Task: estimate the r2SCAN meta-GGA result for U11C4S4 (C2/m) (species: H2O, start: crystal).
Answer: first-step H$_{2}$O uptake by mass 1.4 %